Simulation summary

According to optB86b-vdW, a bilayer of PtSSe (Se-Pt-S from the bottom) on PtSe2 in AbC CaB stacking (sites lettered from the bottom, anions in capitals, strained to a common lattice) (remark: not checked against measurements; sensitive to the choice of valence shells) has a stacking energy relative to AbC AbC of 113.72 meV per unit cell and an interlayer distance between facing atomic planes of 3.709 Å. According to r2SCAN, Ir<sub>i</sub> in zinc-blende AsGa [F-43m] (in its lowest form at each charge) (remark: the spin is unsure) has a (+1/0) thermodynamic transition level above the valence band edge of 0.32 eV, a pressure derivative of the (+1/0) level position above the valence-band maximum of -10 meV/GPa and a pressure coefficient of the depth of the (+1/0) charge transition level below the conduction band edge of 120 meV/GPa. According to rev-vdW-DF2, BH<sub>3</sub> adsorbed on B-precovered Ir(211) with 3.7 B atoms per nm² (1.09 nm² cell) (remark: this method missed its lab check on clean surfaces; a bond is so stretched that an adsorbate may be little more than its pieces; an adsorbed state may be short-lived) has a ΔE<sub>ads</sub> (negative for stable adsorption) of -3.03 eV. At the HSE06 level, Be on C's site next to a vacancy of C in C [Fd-3m] (charge -2, spin 1, about C3v symmetry, nucleus: C with 3 C at 1.51 to 1.52 Å, with the most spin, mean of 3 alike) shows an A<sub>iso</sub>(¹³C) of 131 MHz, a b(¹³C) (where A∥ = a + 2b) of 26.2 MHz, a Voronoi spin population of the atom of 0.488 electrons, a N<sub>s</sub>↑ − N<sub>s</sub>↓ in the atom's PAW sphere of 0.044 electrons and a p-orbital spin population in the atom's PAW sphere of 0.289 electrons. At the r2SCAN+rVV10 level, the etch step (*N)3SiF + CF4(g) → (*N)2SiF2 + *N(CF3) (CF4 breaking the Si-N back bond) on Si<sub>3</sub>N<sub>4</sub> (amorphous, surface F: 4.3 nm⁻², surface NH: 4.3 nm⁻²) (at the Si that starts bonded to F at 1.58, N at 1.73, N at 1.77 and N at 1.80 Å, whose 1.73 Å bond breaks, 1.16 nm² cell) (remark: its edge-sharing tetrahedra may be unusually reactive; one patch of a glass that a learned potential made; one site of one small amorphous model; the surface is metastable, as it has a lower form) shows a Δμ<sub>z</sub> per cell (surface with adsorbed products − initial surface, z pointing out of the surface) of -0.24 e Å. According to HSE06 on r2SCAN geometries, an O atom (bonded to 3 In; 3.01 Å from the defect) at an O vacancy holding one H (charge -1; as H on metal; the missing O was bonded to 3 In; nearest metals In at 1.7 Å, In at 1.9 Å, In at 2.3 Å, Zn at 3.0 Å and In at 3.8 Å) in amorphous In-Zn oxide (In:Zn = 5:1) (remark: such values missed their lab check; a learned potential made the glass; it may ionize in a larger cell; metals trap two of the electrons, and in HSE06 such forms are almost never as stable as charge +1) has a ¹⁷O quadrupolar coupling constant C_Q of 4.42 MHz. According to r2SCAN, near-interfacial nitrogen vacancy in the Si<sub>2</sub>N<sub>2</sub>O/Si(001) system (4.3 Å into the amorphous Si2N2O from interface 1, at a site bonded to 3 Si) (remark: one site in one model; the same calculation in HSE06 missed its lab check) has an effective Hubbard correlation energy U of the defect at charge 0 of 0.83 eV. According to optB88-vdW on rev-vdW-DF2 geometries, an ordered monolayer of the phosphonic acid C6H7O3P (R-PO(OH)2 → RPO3* + H2, R = phenyl) on pristine (110) face of NiAl (3.46 molecules per nm², 2 per cell) (remark: not checked against measurements; the molecules pull a cation off the surface, and may etch it) has a ΔE<sub>rxn</sub> per molecule (vs uncoated surface + gas, negative if favourable) of -3.49 eV.